Computed values

According to r²SCAN+rVV10, Zr3Co3CuSnBi2 [P3m1] has a net magnetic moment μ of 0.00 μB/atom.
At the r2SCAN meta-GGA level, Lu$_{2}$Sc$_{6}$MgIr$_{9}$ [R-3] shows a net magnetic moment μ of 0.00 μB/atom.